(0001)-oriented α-phase Al2O3 (initially adsorbate-free) with 2 Cl substituted per O removed, at 0.7 O removed per nm², reaction O(surface) + Cl2(g) → 2 Cl(surface) + 1/2 O2(g), 1.37 nm² cell
functional: rev-vdW-DF2//r2SCAN+rVV10
remark: not checked against measurements
mean energy of reaction for building up this coverage from zero: -0.99 eV

tungsten (110) surface, bare before adsorption, with 4.7 × 10¹⁴ O atoms/cm² adsorbed, reaction H2O(g) → O(surface) + H2(g), 0.85 nm² cell
functional: RPBE//r2SCAN+rVV10
remark: r2SCAN+rVV10 missed its lab check
mean energy of reaction for building up this coverage from zero: -1.48 eV

AlN(10-10), with one OH on each top Al and one H on each top N, after replacing 1.1 OH per nm² by Cl, reaction OH(surface) + HCl(g) → Cl(surface) + H2O(g), 0.93 nm² cell
functional: RPBE//r2SCAN+rVV10
remark: not checked against measurements; the starting surface has a lower form
mean energy of reaction for building up this coverage from zero: -0.12 eV

otherwise bare NiSi(010) slab (Pnma, with b the smallest lattice parameter) carrying 7.1 I adatoms per nm², reaction I(g) → I(surface), 1.13 nm² cell
functional: rev-vdW-DF2//r2SCAN+rVV10
remark: not checked against measurements; a rebuilt layer, which a real surface needn't reach; the starting surface has a lower form
mean energy of reaction for building up this coverage from zero: -2.55 eV

initially bare β-Si3N4(10-10) surface after substitution of 3 F for each of 1.5 N atoms per nm², reaction N(surface) + 3/2 F2(g) → 3 F(surface) + 1/2 N2(g), 1.32 nm² cell
functional: RPBE//r2SCAN+rVV10
remark: not checked against measurements; a rebuilt layer, which a real surface needn't reach
mean energy of reaction for building up this coverage from zero: -14.21 eV

initially bare Al(100), after adsorbing 9.4 F per nm², reaction F(g) → F(surface), 1.27 nm² cell
functional: rev-vdW-DF2//r2SCAN+rVV10
remark: r2SCAN+rVV10 missed its lab check; a rebuilt layer, which a real surface needn't reach
mean energy of reaction for building up this coverage from zero: -5.71 eV

OH/H2O-terminated GaN(0001) (3:1, one ligand on every top Ga) after OH-to-Cl exchange at 2.9 sites/nm², reaction OH(surface) + 1/2 Cl2(g) → Cl(surface) + 1/2 O2(g) + 1/2 H2(g), 1.05 nm² cell
functional: HSE06//r2SCAN+rVV10
remark: not checked against measurements; the polar slab has an unscreened field; the starting surface has a lower form
mean energy of reaction for building up this coverage from zero: 1.10 eV

rearranged form of bare C54-TiSi2(001), after adsorbing 0.6 Cl per nm², reaction HCl(g) → Cl(surface) + 1/2 H2(g), 1.57 nm² cell
functional: r2SCAN+rVV10
remark: not checked against measurements; a rebuilt layer, which a real surface needn't reach
mean energy of reaction for building up this coverage from zero: -1.96 eV

initially bare Ru(0001), after adsorbing 15.9 N per nm², reaction NH3(g) → N(surface) + 3/2 H2(g), 0.76 nm² cell
functional: RPBE//r2SCAN+rVV10
remark: r2SCAN+rVV10 missed its lab check; a rebuilt layer, which a real surface needn't reach
mean energy of reaction for building up this coverage from zero: 1.20 eV

initially bare Si0.5Ge0.5(100), with buckled dimers (p(2×2)), after adsorbing 6.5 F per nm², reaction HF(g) → F(surface) + 1/2 H2(g), 1.23 nm² cell
functional: HSE06//r2SCAN+rVV10
remark: r2SCAN+rVV10 missed its lab check on metals; a rebuilt layer, which a real surface needn't reach; one random arrangement of the alloy
mean energy of reaction for building up this coverage from zero: -1.48 eV

silver (111) surface, bare before adsorption, with 3.5 × 10¹⁴ I atoms/cm² adsorbed, reaction I(g) → I(surface), 0.86 nm² cell
functional: RPBE//r2SCAN+rVV10
remark: r2SCAN+rVV10 missed its lab check
mean energy of reaction for building up this coverage from zero: -2.01 eV

Mo(110), with half a layer of O in threefold hollows (2×1), after adsorbing 3.6 Cl per nm², reaction 1/2 Cl2(g) → Cl(surface), 1.12 nm² cell
functional: RPBE//r2SCAN+rVV10
remark: r2SCAN+rVV10 missed its lab check; a rebuilt layer, which a real surface needn't reach
mean energy of reaction for building up this coverage from zero: -1.90 eV

hydroxylated anatase TiO2(001) surface bearing 4.7 terminal OH/nm², after 3.1 OH/nm² were substituted by F, reaction OH(surface) + HF(g) → F(surface) + H2O(g), 1.28 nm² cell
functional: rev-vdW-DF2//r2SCAN+rVV10
remark: not checked against measurements; a rebuilt layer, which a real surface needn't reach
mean energy of reaction for building up this coverage from zero: -0.37 eV
mean energy of reaction for raising the coverage from 1.6 per nm² to this value: -0.33 eV

H/NiAl(110) with 13.0 H atoms nm⁻² adsorbed on the originally clean surface, reaction 1/2 H2(g) → H(surface), 0.92 nm² cell
functional: RPBE//r2SCAN+rVV10
remark: r2SCAN+rVV10 missed its lab check
mean energy of reaction for building up this coverage from zero: -0.04 eV
mean energy of reaction for raising the coverage from 8.7 per nm² to this value: 0.12 eV

4H-SiC(0001), with one H on each top Si atom, after adsorbing 12.2 H per nm², reaction 1/2 H2(g) → H(surface), 0.98 nm² cell
functional: rev-vdW-DF2//r2SCAN+rVV10
remark: r2SCAN+rVV10 missed its lab check on metals; a rebuilt layer, which a real surface needn't reach; on the hexagonally stacked one of this polytype's two terraces
mean energy of reaction for building up this coverage from zero: 0.20 eV
mean energy of reaction for raising the coverage from 8.1 per nm² to this value: 0.29 eV

copper (100) surface, bare before adsorption, with 11.8 × 10¹⁴ N atoms/cm² adsorbed, reaction 1/2 N2(g) → N(surface), 1.01 nm² cell
functional: RPBE//r2SCAN+rVV10
remark: r2SCAN+rVV10 missed its lab check; the slab may be too thin
mean energy of reaction for building up this coverage from zero: 1.42 eV
mean energy of reaction for raising the coverage from 7.9 per nm² to this value: 2.42 eV

rearranged configuration of the OH-covered amorphous InGaZnO4 surface after exchange of 3.4 OH groups per nm² for Cl, reaction OH(surface) + 1/2 Cl2(g) → Cl(surface) + 1/2 O2(g) + 1/2 H2(g), 1.16 nm² cell
functional: RPBE//r2SCAN+rVV10
remark: not checked against measurements; a rebuilt layer, which a real surface needn't reach; one patch of a glass that a learned potential made
mean energy of reaction for building up this coverage from zero: 0.81 eV

Br/Si(100), coverage 1.7 Br nm⁻², adsorbed on the clean p(2×2) buckled-dimer reconstruction, reaction Br(g) → Br(surface), 1.18 nm² cell
functional: RPBE//r2SCAN+rVV10
remark: r2SCAN+rVV10 missed its lab check on metals
mean energy of reaction for building up this coverage from zero: -3.11 eV

Ge(111):H, one H on each top Ge atom, after substituting I for 0.8 H per nm², reaction H(surface) + 1/2 I2(g) → I(surface) + 1/2 H2(g), 1.25 nm² cell
functional: r2SCAN+rVV10
remark: this method missed its lab check on metals
mean energy of reaction for building up this coverage from zero: -1.12 eV

initially bare wurtzite ZnO(10-10), after adsorbing 17.9 H per nm², reaction H(g) → H(surface), 1.34 nm² cell
functional: r2SCAN+rVV10
remark: not checked against measurements; a rebuilt layer, which a real surface needn't reach
mean energy of reaction for building up this coverage from zero: -2.49 eV

hydroxylated m-HfO2(-111) (2.3 nm⁻² terminal OH, 2.3 nm⁻² bridging OH) with 1.5 nm⁻² adsorbed HF, reaction HF(g) → HF(surface, split or whole), 1.31 nm² cell
functional: HSE06//r2SCAN+rVV10
remark: not checked against measurements
mean energy of reaction for building up this coverage from zero: -1.67 eV
mean energy of reaction for raising the coverage from 0.8 per nm² to this value: -1.53 eV

initially bare monoclinic ZrO2(-111), after replacing 1.5 O per nm² by 2 F each, reaction O(surface) + 2 HF(g) → 2 F(surface) + H2O(g), 1.33 nm² cell
functional: r2SCAN+rVV10
remark: not checked against measurements
mean energy of reaction for building up this coverage from zero: -2.60 eV
mean energy of reaction for raising the coverage from 0.8 per nm² to this value: -2.52 eV

S/RuAl(110) with 8.0 S atoms nm⁻² adsorbed on the originally clean surface, reaction 1/2 S2(g) → S(surface), 1.00 nm² cell
functional: RPBE//r2SCAN+rVV10
remark: r2SCAN+rVV10 missed its lab check; r2SCAN+rVV10's magnetism here may be an artefact
mean energy of reaction for building up this coverage from zero: -2.18 eV
mean energy of reaction for raising the coverage from 4.0 per nm² to this value: -1.85 eV

α-cristobalite SiO2(101) surface carrying 4.9 fluorine atoms per nm² on which 0.6 oxygen atoms per nm² have then been exchanged for 2 F apiece, reaction O(surface) + 2 HF(g) → 2 F(surface) + H2O(g), 1.63 nm² cell
functional: r2SCAN+rVV10
remark: not checked against measurements
mean energy of reaction for building up this coverage from zero: -0.83 eV